Computed values

[DFT-PBEsol] Sc4Mn5RuSn2 (space group C2/m): volume = 15.5 Å³/atom
[DFT-r2SCAN] Ba2Nb2O7 (space group C2/m): shortest distance from O to its first shell of neighbours = 1.828 Å, longest distance from O to its first shell of neighbours = 1.935 Å
[DFT-r2SCAN] WMoN (space group No. 10): electron-phonon coupling constant λ = 0.734, electrons' mean free path at 300 K = 3.289 nm
[DFT-PBEsol] AuZnGe (space group No. 216): volume = 18.5 Å³/atom
[DFT-HSE06] BaAg2SnS4 (space group I222), -3.6% uniaxial strain along [010], other dimensions held: mean distance to the nearest neighbour = 2.521 Å, shortest distance from Sn to its first shell of neighbours = 2.386 Å, longest distance from Sn to its first shell of neighbours = 2.386 Å
[AM05] ordered SrS₀.₅Te₀.₅ (space group No. 160), keeping the Ba₂STe lattice: calculated band gap = 1.84 eV
[MACE-MPA-0+D3(BJ) (machine-learned potential)] 1T-HfS₂ (space group No. 164), +1% [11̄00] uniaxial strain: volume = 21.7 Å³/atom
[optB88-vdW] CH₃Cl (space group No. 36), P = 6 GPa: calculated smallest direct gap = 5.538 eV